According to r2SCAN meta-GGA, SrRh4P3 (P4/mmm) has a magnetization M of 0.00 Bohr magnetons per atom.
According to DFT (PBE), Al3Gd2Zn (P63/mmc) (remark: metallic, and in good metals electrons carry most of the heat) has a Debye-averaged speed of sound of 3.01 km s⁻¹, a highest acoustic velocity v_max over all propagation directions of 4.87 km s⁻¹, a minimum sound velocity over all directions of 2.50 km s⁻¹, a Z_ac (polycrystalline) of 28.9 MRayl and a Cahill minimum thermal conductivity κ_min at 300 K of 0.70 W/(m·K).